Simulation summary

[DD-RSH-CAM] RbK2Cu3AsP in R3m: calculated band gap = 2.63 eV